tetragonal ordered Rb₀.₅K₀.₅N₃ [#97] was studied in LDA, where its mean electron effective mass equals 1.10 m_e.

Within PBEsol, monoclinic Mg₂ZnHgSSe₃ [#6] is found to have a mean electron effective mass of 0.10 m_e.

Within rev-vdW-DF2, a nanosheet of orthorhombic Mg₃Sn₅O₈ [#35] (1-layer) is found to have a mean electron effective mass of 0.66 m_e.

Within PBEsol+D3(BJ), tetragonal K₂InGaTe₄ [#82] (remark: doubtful: it relaxed to a cell whose proportions differ from the given one's by over 8%) is found to have a mean electron effective mass of 0.21 m_e.

Within r2SCAN+D3(BJ), monoclinic P₂Se₃ [#14] is found to have a mean electron effective mass of 0.97 m_e.

orthorhombic SiSe [#36] was studied in rVV10 (remark: doubtful), where its mean electron effective mass equals 0.39 m_e.

tetragonal Cs₂NiH₄ [#139] was studied in LDA, where its mean electron effective mass equals 0.56 m_e.

orthorhombic Fr₂Li₂ZnHgSe₄ [#21] was studied in r2SCAN, where its mean electron effective mass equals 0.18 m_e.